DFT results

Q: What does r2SCAN+D4 give for orthorhombic ordered Ba0.5Sr0.5O2 (Cmmm) (biaxially strained by -1% in the (100) plane)?
A: The calculated lowest direct band-gap energy E_dir is 3.035 eV.

Q: What does HSE06 hybrid DFT give for monoclinic Pb2MgSnSe4 (P2/m) (+2.25% uniaxial strain parallel to [010])?
A: The calculated lowest direct band-gap energy E_dir is 0.230 eV.

Task: estimate the DFT (PBEsol) result for hexagonal YTlSSe (P-6m2) (-3.6% uniaxial strain parallel to [0001]).
Answer: calculated lowest direct band-gap energy E_dir 1.946 eV

Q: What does HSE06 hybrid DFT give for monoclinic PbSn2ZnS4 (Cm) (biaxially strained by -3% in the (100) plane)?
A: The calculated lowest direct band-gap energy E_dir is 1.831 eV, the strain energy per atom is 7.446 meV atom⁻¹ and the mean biaxial stress (tension positive) is -1.578 GPa.

Q: What does MS-B86bl give for cubic Cs2NaAsBr6 (Fm-3m)?
A: The calculated lowest direct band-gap energy E_dir is 2.916 eV.

Q: What does r2SCAN meta-GGA give for monoclinic SrCaGe2Se4 (P2/m) (+2.4% equibiaxial strain in (001), other strain components zero)?
A: The calculated lowest direct band-gap energy E_dir is 1.578 eV.

Task: estimate the PBEsol0 result for orthorhombic KH2I (Pmmn).
Answer: calculated lowest direct band-gap energy E_dir 6.034 eV

Task: estimate the CAM-B3LYP result for LiInO2 (R-3m).
Answer: calculated lowest direct band-gap energy E_dir 7.305 eV

Q: What does DFT (PBEsol) give for Li2GeMoN4 (I-4)?
A: The calculated lowest direct band-gap energy E_dir is 1.666 eV.

Q: What does HSE06 hybrid DFT give for monoclinic AlInGa2N2As2 (Pm) (biaxially strained by +3% in the (001) plane)?
A: The calculated lowest direct band-gap energy E_dir is 0.568 eV, the strain energy per atom is 19.99 meV atom⁻¹ and the mean biaxial stress (tension positive) is 6.018 GPa.

Q: What does HSE06 hybrid DFT give for tetragonal Cs2TeCl4I2 (I4/mmm) (under 1.5 GPa)?
A: The calculated lowest direct band-gap energy E_dir is 2.397 eV.

Task: estimate the HSE06 hybrid DFT result for tetragonal Al2Se5 (I4/m) (+1% uniaxial strain parallel to [100]).
Answer: calculated lowest direct band-gap energy E_dir 2.526 eV